{"formula": "BuNH2 adsorbed on bare Co(0001)", "case": "molecular adsorbate, areal density 1.19 nm⁻²", "xc": "vdW-DF2", "shortest bond from adsorbate N to surface Co [Å]": 2.21}